{"compound": "hexagonal diamond silicon", "system": "+0.75% shear, axes [112̄0] and [0001]", "method": "Stillinger-Weber (force field)", "strain energy per atom [meV/atom]": 0.154, "shear stress component [GPa]": 0.329}
{"compound": "HgCd₂SeTe₂", "space_group": "Imm2", "method": "PET-MAD-S 1.6 (machine-learned potential)", "E_form [eV/atom]": -0.35}
{"compound": "Ru₇Si₂O₁₂", "space_group": "C2/c", "method": "DFT (PBEsol)", "remark": "without LO-TO splitting", "top zone-centre optical mode [1/cm]": 897}
{"compound": "Be₂CdS₃", "space_group": "Cc", "system": "with the lattice vectors of MgBe₂S₃", "method": "LC-ωPBE", "calculated minimum direct energy gap [eV]": 8.901, "median ħω of optical transitions [eV]": 12.89}
{"compound": "ordered Tl₂Se₂.₅Te₀.₅", "space_group": "I4/m", "system": "under 2 GPa", "method": "DFT (r2SCAN)", "mean density of states in a window of roughly ±0.2 eV centred on EF [states/eV per atom]": 0.505}
{"compound": "SnIr₇", "space_group": "Fm3̄m", "system": "with the lattice vectors of Pt₇Sn", "method": "DFT (r2SCAN)", "compression modulus [GPa]": 233}
{"compound": "SnCoNi₂", "space_group": "F4̄3m", "method": "HISS", "magnetization M [μ_B/atom]": 0.69}
{"compound": "Ni₂PdPtFe₆", "space_group": "P4mm", "system": "-1.5% (001) biaxial strain", "method": "hybrid DFT (HSE06)", "calculated bandgap energy [eV]": 0.00}
{"compound": "ordered Zn₀.₄Cd₀.₆Se₀.₂Te₀.₈", "space_group": "Cm", "method": "GW (G₀W₀@r2SCAN)", "calculated bandgap energy [eV]": 1.81}
{"compound": "Cr3AgS8", "space_group": "C2/m", "method": "hybrid DFT (HSE06)", "magnetization M [μ_B/atom]": 0.27}
{"compound": "RuTiSc", "space_group": "P6̄2m", "method": "PET-OMat-S (machine-learned potential)", "remark": "without LO-TO splitting", "top zone-centre optical mode [1/cm]": 277}
{"compound": "SnZn₃Cu₁₂", "space_group": "P4/mmm", "system": "under 4 GPa", "method": "DFT (r2SCAN)", "mean density of states in a window of roughly ±0.4 eV centred on EF [states/eV per atom]": 0.265}
{"compound": "PtZr₃Hf₃Sb₂", "space_group": "P6̄2m", "method": "PET-OMat-S (machine-learned potential)", "compression modulus [GPa]": 119}
{"compound": "VTi₃C₂P₂", "space_group": "P6̄m2", "system": "20% unlike-species pairs, P6̄m2 ordering", "method": "PET-OMat-S (machine-learned potential)", "E_form [eV/atom]": -0.97}
{"compound": "HfZr2S2Te4", "space_group": "Cm", "system": "+2.4% biaxial strain in the (001) plane, other dimensions held", "method": "HSE06+D3(BJ)", "calculated bandgap energy [eV]": 0.49}
{"compound": "ordered Sc₂S₀.₅Se₁.₅Te", "space_group": "R3m", "method": "vdW-DF-cx", "remark": "doubtful: it includes the strain energy of another functional's geometry", "E_form [eV/atom]": -1.65}
{"compound": "Au2InSn", "space_group": "Cm", "method": "PET-OMat-S (machine-learned potential)", "transverse sound velocity vt of the polycrystalline aggregate [km s⁻¹]": 0.760, "ΘD (elastic) [K]": 89.49}
{"compound": "NbTeSe", "space_group": "P3̄m1", "method": "rMS-RPBEl", "remark": "doubtful: it includes the strain energy of another functional's geometry", "E_form [eV/atom]": -0.57}
{"compound": "ZnMnPb₂O₂SeS", "space_group": "P3m1", "method": "DFT (r2SCAN)", "magnetization M [μ_B/atom]": 0.62}
{"compound": "AlOs₃", "space_group": "Fm3̄m", "method": "vdW-DF-cx", "mean density of states in a window of roughly ±0.2 eV centred on EF [states/eV per atom]": 1.051, "mean carrier speed at the Fermi energy [10⁵ m/s]": 2.561}
{"compound": "Sr4Cu6AlGa", "space_group": "Fmm2", "system": "on the lattice of Sr4Au6AlGa", "method": "DFT (r2SCAN)", "mean density of states in a window of roughly ±0.4 eV centred on EF [states/eV per atom]": 0.564}
{"compound": "In5AlP6", "space_group": "Pm", "method": "PBE0-1/3", "calculated bandgap energy [eV]": 2.88}
{"compound": "W2MoS4Te2", "space_group": "Cm", "system": "+1% uniaxial strain along [010]", "method": "r2SCAN+D3(BJ)", "cell volume per atom [Å^3/atom]": 20.5}
{"compound": "CdZnMg₄O₆", "space_group": "C2", "system": "under uniaxial strain of +1% in the [010] direction", "method": "hybrid DFT (HSE06)", "cell volume per atom [Å^3/atom]": 10.1}